Simulation summary

According to HISS, a (110) slab of HfTiCu (P4/mmm, tetragonal) (8.6 Å thick) (remark: doubtful: it includes the strain energy of another functional's geometry) has an E_surf of 2.12 J m⁻².

At the HSE06 hybrid DFT level, a (010) slab of Ba2Au6AgZn (C2/m, monoclinic) (13.8 Å thick) (remark: doubtful: it includes the strain energy of another functional's geometry) shows an E_surf of 0.56 J m⁻².

At the PET-MAD-S 1.6 (machine-learned potential) level, a (110) slab of Ga2PBi (I-42d, tetragonal) (6.2 Å thick) shows an E_surf of 0.55 J m⁻².

According to r2SCAN meta-GGA, a (001) slab of Fe8Al2Si (C2/m, monoclinic) (15.8 Å thick) (remark: doubtful: it includes the strain energy of another functional's geometry) has an E_surf of 2.26 J m⁻².

According to TM, a (100) slab of Ag5Al3 (C2/m, monoclinic) (13.9 Å thick) (remark: doubtful: it includes the strain energy of another functional's geometry) has an E_surf of 1.21 J m⁻².

At the DFT (PBEsol) level, a (110) slab of WRh8 (I4/mmm, tetragonal) (11.4 Å thick) shows an E_surf of 2.66 J m⁻².

According to HSE06 hybrid DFT, a (010) slab of CsHgFCl2 (P21/m, monoclinic) (4.5 Å thick) (remark: doubtful: it includes the strain energy of another functional's geometry) has an E_surf of 0.07 J m⁻².

According to SevenNet-0 (machine-learned potential), the (001) surface of YbPtGe (Pnma) (11.2 Å film) has an E_surf of 1.05 J m⁻².

According to r2SCAN meta-GGA, a (110) slab of Ag2GeS2Se (Cmc21, orthorhombic) (12.0 Å thick) has an E_surf of 0.29 J m⁻².

At the SevenNet-0 (machine-learned potential) level, a (110) slab of LiHTe (Pmc21, orthorhombic) (3.7 Å thick) shows an E_surf of 0.17 J m⁻².

At the PBEsol+D3(BJ) level, a (010) slab of BaSrGe2 (Pmc21, orthorhombic) (18.8 Å thick) (remark: doubtful: it includes the strain energy of another functional's geometry) shows an E_surf of 0.97 J m⁻².

According to DFT (PBEsol), a (100) slab of CoIn2 (Fddd, orthorhombic) (7.7 Å thick) has an E_surf of 1.05 J m⁻².